LaVN3 (space group P1) by r2SCAN -> density-of-states mass of conduction electrons 2.9 mₑ, effective conduction band density of states (300 K) 1.2e+20 per cm³, E_CB2 − E_CB1 0.11 eV, hole effective mass mh* 3.0 mₑ, mh* (DOS) 4.7 mₑ, valence-band effective DOS at 300 K 2.6e+20 per cm³
KZn4As2P (space group P4/mmm) by r2SCAN -> density-of-states mass of conduction electrons 0.67 mₑ, effective conduction band density of states (300 K) 1.4e+19 per cm³, E_CB2 − E_CB1 1.16 eV, hole effective mass mh* 0.56 mₑ, mh* (DOS) 3.5 mₑ, valence-band effective DOS at 300 K 1.7e+20 per cm³
C6H4BrClO (space group P21/c) by r²SCAN+rVV10 -> density-of-states mass of conduction electrons 3.5 mₑ, effective conduction band density of states (300 K) 1.7e+20 per cm³, E_CB2 − E_CB1 0.00 eV, hole effective mass mh* 4.1 mₑ, mh* (DOS) 4.4 mₑ, valence-band effective DOS at 300 K 2.3e+20 per cm³
Na2TlPuBr6 (space group R3) by r²SCAN+rVV10 -> density-of-states mass of conduction electrons 18 mₑ, effective conduction band density of states (300 K) 1.9e+21 per cm³, energy separation to the next conduction band of the same spin 0.02 eV, energy offset to the CBM of the other spin channel 1.68 eV, mh* (DOS) 23 mₑ, valence-band effective DOS at 300 K 2.7e+21 per cm³
C16H12F3NO4 (space group P-1) by r²SCAN+rVV10 -> density-of-states mass of conduction electrons 5.8 mₑ, effective conduction band density of states (300 K) 3.5e+20 per cm³, E_CB2 − E_CB1 0.21 eV, hole effective mass mh* 4.3 mₑ, mh* (DOS) 3.7 mₑ, valence-band effective DOS at 300 K 1.8e+20 per cm³
C13H18BF4NO2 (space group P21) by r²SCAN+rVV10 -> density-of-states mass of conduction electrons 4.4 mₑ, effective conduction band density of states (300 K) 2.3e+20 per cm³, E_CB2 − E_CB1 0.00 eV, hole effective mass mh* 10 mₑ, mh* (DOS) 7.9 mₑ, valence-band effective DOS at 300 K 5.6e+20 per cm³
Y2Bi2O7 (space group Cm) by r2SCAN -> density-of-states mass of conduction electrons 3.6 mₑ, effective conduction band density of states (300 K) 1.7e+20 per cm³, E_CB2 − E_CB1 1.93 eV, hole effective mass mh* 3.3 mₑ, mh* (DOS) 5.0 mₑ, valence-band effective DOS at 300 K 2.8e+20 per cm³
Ba2DyPaS6 (space group P21/c) by r²SCAN+rVV10 -> density-of-states mass of conduction electrons 21 mₑ, effective conduction band density of states (300 K) 2.4e+21 per cm³, E_CB2 − E_CB1 0.00 eV, hole effective mass mh* 3.8 mₑ, mh* (DOS) 9.7 mₑ, valence-band effective DOS at 300 K 7.5e+20 per cm³
Na6OSI2 (space group Fm-3m) by r2SCAN -> density-of-states mass of conduction electrons 0.30 mₑ, effective conduction band density of states (300 K) 4.1e+18 per cm³, E_CB2 − E_CB1 1.68 eV, hole effective mass mh* 4.6 mₑ, mh* (DOS) 8.1 mₑ, valence-band effective DOS at 300 K 5.8e+20 per cm³
gallium dibromide (space group Pnna) by r²SCAN+rVV10 -> density-of-states mass of conduction electrons 0.67 mₑ, effective conduction band density of states (300 K) 1.4e+19 per cm³, E_CB2 − E_CB1 0.13 eV, hole effective mass mh* 2.8 mₑ, mh* (DOS) 4.6 mₑ, valence-band effective DOS at 300 K 2.5e+20 per cm³
RbCa2IO6 (space group Pnnm) by r2SCAN -> density-of-states mass of conduction electrons 0.65 mₑ, effective conduction band density of states (300 K) 1.3e+19 per cm³, E_CB2 − E_CB1 0.36 eV, hole effective mass mh* 9.5 mₑ, mh* (DOS) 10 mₑ, valence-band effective DOS at 300 K 8.1e+20 per cm³
Cs2Sc2NpTe6 (space group C2/m) by r²SCAN+rVV10 -> density-of-states mass of conduction electrons 4.9 mₑ, effective conduction band density of states (300 K) 2.8e+20 per cm³, energy separation to the next conduction band of the same spin 0.01 eV, hole effective mass mh* 1.0 mₑ, mh* (DOS) 2.2 mₑ, valence-band effective DOS at 300 K 8.1e+19 per cm³